Computed values

At the GGA-PBEsol level, the (001) facet of YIrO$_{4}$ (space group P2$_{1}$/c) (film 7.2 angstroms in thickness) shows an electron affinity of 4.78 eV. At the r²SCAN level, an Y-on-La substitution ($\mathrm{Y_{La}}$) (site 1 of 2) in La$_{2}$CoSi (space group R3m) (1-in-14 replacement) shows a density of states within about 0.4 eV of the Fermi level of 1.089 states/eV per atom. At the HSE level, a Ga-on-Sn substitution ($\mathrm{Ga_{Sn}}$) in TaSn$_{2}$ (space group I4/mcm) (1-in-16 replacement) shows a substitution energy of -0.07 eV. According to r²SCAN+rVV10, a Pb-on-Al substitution ($\mathrm{Pb_{Al}}$) (5-fold site) in andalusite (Al$_{2}$SiO$_{5}$) (1-in-8 replacement) has a calculated widest gap near the Fermi level of 2.468 eV and a calculated gap between filled and empty levels of 0.248 eV. As measured, undoped Al2SiO5 (andalusite, Pnnm) has a band gap of 9.2 eV (300 K, normal-incidence specular reflectance). At the MACE-MPA-0 (machine-learned potential) level, RuCo6Zn (space group P4/mmm) shows a volume of 11.7 Å³/atom. At the SOGGA11 level, a Mg-on-Ag substitution ($\mathrm{Mg_{Ag}}$) in AgGaPtO$_{4}$ (space group Imma) (1-in-4 replacement) shows a calculated widest gap near the Fermi level of 0.776 eV and a calculated gap between filled and empty levels of 0.000 eV. According to HSE, CaRuCuSi$_{2}$ (space group I$\bar{4}$m2) has a density of states within about 0.2 eV of the Fermi level of 0.443 states/eV per atom. According to r²SCAN+rVV10+SOC, a neutral H interstitial defect ($\mathrm{H_{i}}$) in Zr$_{2}$RuGe$_{2}$ (space group P4/mbm) (30-atom supercell) has a density of states within about 0.4 eV of the Fermi level of 0.334 states/eV per atom.